Simulation summary

With r²SCAN, we obtain for the (211) surface plane of Nb3Ge2 (P4/mbm, #127) an O adsorption energy (r2SCAN) of -2.475 eV.

With r²SCAN, we obtain for LiMg6ScO8 (P4/mmm, #123) an ion-clamped dielectric constant (r²SCAN) of 3.29.

With r2SCAN+rVV10, we obtain for Tl3NbS4 (I-43m) a magnetic moment per atom of 0.0 μB per atom.

Calculations on Y3Zn7Ga4 (C2/m, #12) with r²SCAN yield a magnetic moment per atom of 0.0 μB per atom.

Calculations on the (10-1) surface of AgBiCl4 (C2/c) with r²SCAN yield an ionization potential of 7.2 eV.

With r²SCAN, we obtain for Pr3ScCo8Sb8 (P4/mmm, #123) (remark: 4f moments left out; the magnetic order is undecided) a maximum on-site magnetic moment of 1.05 μB, a magnetisation μ0M of 0.00 T, an abs(P(EF)) of 7 % and an energy of the lowest non-ferromagnetic order relative to the ferromagnetic state of -4 meV per magnetic atom.

With r²SCAN, we obtain for AgCdGaTe3 (Cm, #8) an ion-clamped dielectric constant (r²SCAN) of 9.68.

With DD-RSH-CAM, we obtain for Tl2SiS3 (P-1, #2) a theoretical fundamental gap at the DD-RSH-CAM level of 2.86 eV. Experiment gives it a band gap of 2.6 eV.

Calculations on the (332) surface plane of Cs12PdIr3F28 (Immm, #71) with r²SCAN (remark: may be polar) yield a surface energy σ of 0.2 J/m2.

Calculations on Fe7Ni5 (Cmmm, #65) with r²SCAN yield a volume of 11 Å³ per atom.

Calculations on CuAu-I Ga0.5Al0.5As with r2SCAN+rVV10 yield a formation energy of -0.5 eV per atom.

Calculations on ZnCN2 (I-42d, #122) with a learned potential, on slabs that it relaxed and DFT didn't yield a Wulff-averaged surface energy from slabs optimized by a machine learning interatomic potential without DFT relaxation of 0.63 J/m2, a percentage area of the dominant form in the equilibrium habit, from slabs optimised with a machine-learned interatomic potential and not DFT of 72 %, a flatness of the Wulff polyhedron based on surface slabs relaxed only with a machine-learned force field of 1, an equilibrium morphology elongation (slabs optimised with an ML potential, not with DFT) of 2.156 and an ECS sphericity from MLFF-relaxed slabs without DFT relaxation of 0.81.